HSE06 ΔSCF on r²SCAN geometries run on amorphous InGaZnO4, O atom (of a hydroxyl; neighbours Ga at 1.84 Å (which has 4 O), In at 2.13 Å (5 O); H at 1.055 Å; 1.05 Å from the defect) at an O vacancy holding two H (charge +2; as one H on metal and a hydroxyl; the missing O was bonded to 3 In; nearest metals In at 2.0 Å, In at 2.1 Å, In at 2.3 Å, Zn at 3.1 Å and In at 3.2 Å) (remark: a learned potential made the glass; without the cell's charged background, about 0.2 eV higher per unit of positive charge) finished: O 1s core-level shift (CLS) from the mean O binding energy in the pristine film = 1.16 eV